Hf2VCN2 (space group P3m1) / r²SCAN+rVV10 (remark: doubtful: it includes the strain energy of another functional's geometry) / E_f -1.54 eV/atom
Cd₃B₂Pb₃C₂ (space group P6̄m2, no. 187) / PW91 / DOS within ~0.2 eV of EF 0.430 states/eV per atom
H₄NF Ih / DFT-PBEsol / me* 0.55 m0
Sr2ZnWO6 (space group P21/c), -0.75% uniaxial strain along [010] / DFT-PBEsol / calculated bandgap energy 2.99 eV
CSn₃ (space group P4̄m2, no. 115) / DFT (r2SCAN) / DOS within ~0.2 eV of EF 0.321 states/eV per atom / Fermi-surface average of vF 8.900 10⁵ m/s
InGaNAs (space group R3m), +2.25% shear strain between [0001] and [1-100] / DFT-PBEsol / ⟨dNN⟩ 2.237 angstrom / minimum distance from Ga to its nearest neighbors 2.131 angstrom / maximum distance from Ga to its first-shell neighbors 2.134 angstrom
HfFe2AlSb (space group P4mm) / DFT-PBE / theoretical density 8.565 g/cm3 / ⟨dNN⟩ 2.538 angstrom / unit-cell parameter a 3.814 angstrom / c-axis lattice parameter 11.70 angstrom / average distance from the Al site to its 9 nearest neighbors 2.644 angstrom
TaNbN (space group Cm, no. 8), +0.8% biaxial strain in the (001) plane / LAK / DOS within ~0.2 eV of EF 0.335 states/eV per atom